Simulation summary

third intermediate in the aqueous cleavage of the Ta-O bond of TaO(OH)2-OTaO(OH)2 (a cluster model of Ta2O5) by two HF, 3 further explicit waters, etchant at 1 mol/L, its parts already together, a path on which the metal first binds the new group; at this point: with the bond whole and a new group other than water on the metal / B3LYP-D4/C-PCM / distance between the central Ta and the leaving O 2.128 Å